Computed values

Formula	Symmetry	System	Method	Strain component in the direction normal to (001) [%]
Bi2OS2	P4/nmm	+2% biaxial strain in the (001) plane	HSE06+D3	-1.558